compound; space group; theory; average electron effective mass [m0]
Al7N3Sb4; R3; v2-sregTM; 0.46